initially bare diamond(100), with symmetric dimers (2×1), then modified (added F: 4.0 per nm²), recoil ejection of F from the surface, kick along the outward normal to the F atom, which has 1 F-C bond to the surface and is outermost, 1.01 nm² cell at 0 K | r2SCAN meta-GGA (remark: this method missed its lab check on differences between elements' cohesive energies) | frozen-atom removal energy (to take neutral F far away with every atom frozen) 5.03 eV
reconstructed β-Si₃N₄(0001) surface, free of adsorbates, recoil ejection of Si from the surface, momentum imparted along the outward normal to Si lying 0.61 Å below the uppermost atom and held to the surface by 4 Si-N bonds, 1.50 nm² surface cell at 0 K | r2SCAN meta-GGA (remark: not checked against measurements) | frozen-atom removal energy (to take neutral Si far away with every atom frozen) 14.46 eV